DFT results

bare TiN (100) substrate, surface Ti atom (bonded to 5 N and H; 0.1 Å below the adsorbate-free surface's top heavy atom; one of 2 alike) beside intact adsorbed SiH2, adsorbed at an areal density of 0.86/nm² | RPBE ΔSCF on r2SCAN+rVV10 geometries (remark: its lab check passed, but had no case like this; its calibration, in a metal, may not carry over) | core-level Ti 2p3/2 binding energy (from the Fermi level, calibrated to one measured line) 454.79 eV
clean C54-TiSi2(001) slab, surface Ti atom (bonded to 7 Si, and to 5 C of the adsorbate; 0.4 Å above the adsorbate-free surface's top heavy atom) beside reacted TiCp(NMe2)3 (split into C6H18N3Ti (on Si and Ti) and C5H5 (on Ti)), adsorbed at an areal density of 0.64/nm² | PBEsol ΔSCF on r2SCAN+rVV10 geometries (remark: its lab check passed, but had no case like this; the thin slab distorts; the surface is metastable, as it has a lower form; its calibration, in a metal, may not carry over; other products may be lower) | core-level Ti 2p3/2 binding energy (from the Fermi level, calibrated to one measured line) 454.22 eV
bare anatase-phase TiO2 (101) substrate, surface Ti atom (bonded to 5 O, and to C of the adsorbate; 0.7 Å below the adsorbate-free surface's top heavy atom) beside intact adsorbed pyrrole, adsorbed at an areal density of 0.86/nm² | HSE06 ΔSCF on r2SCAN+rVV10 geometries (remark: its calibration, in a metal, may not carry over; less sure, as electrons probably drifted into a level that the hole pulls down; less sure for a transition metal in a compound) | core-level Ti 2p3/2 binding energy (from the vacuum level of the adsorbate-free surface, calibrated to one measured line) 463.50 eV
(010)-oriented monoclinic HfO2 between two (001)-oriented TiN electrodes, Ti atom (bonded to 4 N at 2.00 to 2.09 Å, 1 F at 2.27 Å and 1 O at 2.29 Å; bonded to the added F; in the electrode's outer plane) at F on N's site (in the electrode's outer plane) in a stack | PBEsol ΔSCF on r2SCAN geometries (remark: atoms' shifts narrowly missed their lab check; one small model of the interface; the stack has a lower, rebuilt form) | core-level Ti 2p3/2 binding energy (from the Fermi level, calibrated to one measured line) 455.32 eV | core-level Ti 2p binding-energy shift (relative to the mean line inside the electrode without the defect) -0.20 eV | initial-state part of the Ti 2p shift (relative to the mean line inside the electrode without the defect) -0.11 eV | final-state (screening) part of the Ti 2p shift (relative to the mean line inside the electrode without the defect) -0.09 eV